Calculated properties

1. monoclinic zirconium dioxide (space group P2$_{1}$/c), Ta$_{\mathrm{Zr}}$-N$_{\mathrm{O}}$ associate, charge +1, spin 1/2, on the O site with 3 Zr at a mean 2.09 Å, about C1 symmetry, nucleus: Zr with 6 O at 2.03 to 2.26 Å and 1 N at 2.25 Å, 2.25 Å from the atom with the most spin: PBEsol on HSE06 geometries (remark: not checked against measurements; this charge is never the stable one) quadrupole interaction constant eQV_zz/h for zirconium-91 -25.3 MHz